At the DFT-HSE06 level, a 2D slab of CaMnCl6 [C2] (2L) shows a net magnetic moment of 0.4 μB per atom.
At the HSEsol level, a (110)-oriented film of MgNbCo2 (~11 Å thick, outermost Mg replaced by Ga) shows a net magnetic moment of 0.5 μB per atom.
According to DFT-PBEsol, CrIr5RhPd [P4/mmm] (remark: doubtful) has a net magnetic moment of 0.0 μB per atom.
According to DFT-PBEsol, the (001) surface of IrCo2 [C2/m] (17.5 Å film) has a net magnetic moment of 1.1 μB per atom.
At the DFT-HSE06 level, the (001) face of SrAgCrTe3 [P21/m] (9.4 Å thick film) shows a net magnetic moment of 0.5 μB per atom.
At the DFT-r2SCAN level, the (110) face of Mn4FePtNi4 [P4mm] (4.1 Å thick film) shows a net magnetic moment of 2.3 μB per atom.
According to r2SCAN-L, Ti3In2 [R-3m] has a net magnetic moment of 0.3 μB per atom.
According to DFT-r2SCAN, CoNi2 [Immm] has a net magnetic moment of 1.1 μB per atom.
At the DFT-HSE06 level, the (001) face of CoCr2Se4 [C2/m] (16.3 Å thick film) shows a net magnetic moment of 1.0 μB per atom.
According to DFT-HSE06, the (100) surface of FeIrPt6 [I4/mmm] (9.6 Å film) has a net magnetic moment of 0.7 μB per atom.
At the DFT-r2SCAN level, MgCoNi2N [P4/mmm] shows a net magnetic moment of 0.4 μB per atom.
At the optPBE-vdW level, the (100) face of RuCo2Ni2 [C2/m] (3.6 Å thick film) shows a net magnetic moment of 1.0 μB per atom.
At the DFT-r2SCAN level, the (001) face of NdTiGe [P4/nmm] (7.8 Å thick film) shows a net magnetic moment of 1.4 μB per atom.
According to HSE12s, a (0001) film of NiCu2Al2 (about 10 Å thick (on the ordered crystal's own axes), with Mg for the outermost Al) has a net magnetic moment of 0.2 μB per atom.
At the DFT-HSE06 level, a (001)-oriented film of Fe2PdNi6 (thickness ≈ 7 Å, indices referred to the ordered cell, Co substituted for the outermost Ni) (remark: doubtful: the cells may be in different spin or electronic states, so their differences needn't come from the stated change) shows a net magnetic moment of 1.6 μB per atom.
According to DFT-r2SCAN, the (11-20) face of FeIr2Pd [R3m] (8.1 Å thick film) has a net magnetic moment of 0.8 μB per atom.